Computed values

## CuNiGe3O8 in Cm, -2.25% biaxial strain in (100), no Poisson relaxation
PBEsol results
remark: without LO-TO splitting
highest-frequency Γ mode without LO–TO splitting: 742 1/cm